crystal	space group	system	method	result
CrSnO4	P21/c	(001) surface, ending in O over O and CrSn, from the bulk band edges	r²SCAN	CBM depth below vacuum 5.90 eV
chalcopyrite ZnSnN2	-	Sn-site Ni, μi fixed by the host's decomposition phases	r²SCAN with HSE06 band edges	ΔHf (EF = E_VBM + Eg/2) 3.82 eV
Zr6CN3	R3	(01-12) surface, ending in 2 Zr over CN	r²SCAN	work function Φ 2.95 eV
(10-11) hcp Er surface	-	terminated by Er over Er	r²SCAN	surface energy γ 1.10 J m-2
ZnAl10O16	R3m, no. 160	Zn-site In	r²SCAN with HSE06 band edges	ZPL (h⁺ capture at q = 0) 5.58 eV; Franck–Condon shift for hole capture at charge 0 1.12 eV; average phonon energy ⟨ħω⟩ for hole trapping at a defect of charge 0 88 meV; lower-bound Huang-Rhys factor for capture of a hole by the defect with charge 0 12.8; classical barrier for nonradiative hole capture in charge state 0 4.44 eV; Eem (radiative h⁺ capture, initial charge 0) 4.46 eV
low-temperature phase MnBi	P63/mmc	(0001) surface, ending in half a plane of Bi over Mn	r²SCAN	work function Φ 4.52 eV
(110) V4MoSb4 surface	I4/m, no. 87	terminated by Sb over V	r²SCAN	outward relaxation of surface Sb atoms relative to the slab center 0.05 Å
(001) MnCo5Al6 surface	Cmmm, no. 65	terminated by a half-occupied layer of MnCo2 over 3 Al	r²SCAN	outward relaxation of surface Mn atoms relative to the slab center 0.34 Å; outward relaxation of surface Co atoms relative to the slab center -0.08 Å